Ba2PdGa7(111) slab (space group P-4m2, no. 115) by DFT-r2SCAN -> γ_surf 0.79 J m⁻²
ScV5Ge5 (space group C2/m, no. 12), gap: HSE06, wavelength: 365, period: 100, width: 30, height: 150 by an index that was given by hand (remark: with an index that was given by hand) -> wire grid polarizer contrast ratio at 365 nm 29.8 dB, transmission of the wire grid at 365 nm 67 %, film refractive index at 365 nm 2.25, k_film(365 nm) 3.01